Simulation summary

Compound & Space group & Case & Method & Result & experimental value \\
\hline
BaSrMgReO6 & F-43m & - & DFT (PBEsol) & density of states within about 0.2 eV of the Fermi energy 0.441 states/eV per atom; spin polarisation in the vicinity of the Fermi level 47.86 %; largest single-site spin moment (m_max) 0.483 μ_B & - \\
tetragonal RhAuPb4 & I422 & -0.8% uniaxial strain along [110] & DFT (r2SCAN) & density of states within about 0.2 eV of the Fermi energy 0.486 states/eV per atom & - \\
cubic NbN & Fm-3m & - & TPSS & density of states within about 0.2 eV of the Fermi energy 0.476 states/eV per atom; average Fermi velocity 8.116 10⁵ m/s & - \\
tetragonal AuAsZr2O6 & P4/mmm & - & DFT (PBEsol) & density of states within about 0.2 eV of the Fermi energy 0.275 states/eV per atom & - \\
hexagonal CrP & P6_3/mmc & - & DFT (PBEsol) & density of states within about 0.2 eV of the Fermi energy 0.606 states/eV per atom & - \\
Ru & - & - & DFT (PBE) & density of states within about 0.2 eV of the Fermi energy 0.810 states/eV per atom; average Fermi velocity 6.705 10⁵ m/s & - \\
cubic Sc3BBi & Pm-3m & - & DFT (PBE) & density of states within about 0.2 eV of the Fermi energy 0.524 states/eV per atom & - \\
monoclinic Zr4AgCu & C2/m & +2.25% biaxial strain in the (010) plane, other dimensions held & DFT (LDA) & density of states within about 0.2 eV of the Fermi energy 0.727 states/eV per atom & - \\
InPbTe & R-3m & at 4.5 GPa & DFT (r2SCAN) & density of states within about 0.2 eV of the Fermi energy 0.199 states/eV per atom & - \\
Heusler MnNi2Sn & - & - & DFT (PBEsol) & density of states within about 0.2 eV of the Fermi energy 0.659 states/eV per atom; average Fermi velocity 4.404 10⁵ m/s; spin polarisation in the vicinity of the Fermi level -28.25 %; largest single-site spin moment (m_max) 3.452 μ_B & - \\
orthorhombic Sn2SiC & Pmm2 & - & DFT (r2SCAN) & density of states within about 0.2 eV of the Fermi energy 0.426 states/eV per atom; average Fermi velocity 6.548 10⁵ m/s & - \\
rhombohedral CoPd & R-3m & -1.5% biaxial strain in the (10-10) plane & WC & density of states within about 0.2 eV of the Fermi energy 1.089 states/eV per atom; average Fermi velocity 3.524 10⁵ m/s; spin polarisation in the vicinity of the Fermi level -74.93 %; largest single-site spin moment (m_max) 1.914 μ_B & unstrained CoPd (phase not stated): ordered moment = 1.97 μB (for Co, neutron diffraction) \\